Calculations on a surface Zn atom (bonded to 3 O, and to Cl of the adsorbate; 0.9 Å below the adsorbate-free surface's top heavy atom) beside intact adsorbed TaCl5 on amorphous InGaZnO<sub>4</sub> with 6.9 OH groups/nm² (adsorbed at a surface density of 0.86 × 10¹⁴ per cm²) with r²SCAN ΔSCF on r²SCAN+rVV10 geometries (remark: its lab check passed, but had no case like this; one small patch, and a learned potential made the glass; the surface is metastable, as it has a lower form; at best metastable, as a reacted form is lower; a bond of the surface opens) yield an E<sub>B</sub>(Zn 2p3/2) − E<sub>B</sub>(substrate Zn 2p3/2) of 0.45 eV, a ΔBE_initial(Zn 2p3/2) vs. substrate peak of 0.31 eV and a final-state contribution to the Zn 2p3/2 core-level shift relative to the substrate peak of 0.14 eV.
Calculations on a surface Zn atom (bonded to 3 O, and to O of the adsorbate; 1.3 Å below the adsorbate-free surface's top heavy atom; Zn-O 1.96 to 2.00 Å, Zn-adsorbate O 1.93 Å) beside intact adsorbed acetic acid on hydroxylated (0001) slab of wurtzite ZnO (bridging OH: 5.6 nm⁻²) (adsorbed at a surface density of 0.92 × 10¹⁴ per cm²) with r²SCAN ΔSCF on r²SCAN+rVV10 geometries (remark: the slab has an unscreened polarization field; the slab's own field lowers the top's lines by roughly 0.2 eV against the substrate's; at best metastable, as a reacted form is lower; a bond of the surface opens) yield an E<sub>B</sub>(Zn 2p3/2) − E<sub>B</sub>(substrate Zn 2p3/2) of -0.18 eV and a ΔBE_initial(Zn 2p3/2) vs. substrate peak of -0.34 eV.